A lead substitutional on bismuth in SrBi2Al2O7 (space group #155) (sublattice concentration 1/8) was studied in SevenNet-0 (machine-learned potential), where its substitution energy E_sub equals 0.83 eV.
Within MACE-MPA-0 (machine-learned potential), Cr substituting for Cu in B2 PdCu (space group Pm-3m) (1 in 16) is found to have a substitution energy E_sub of 0.15 eV.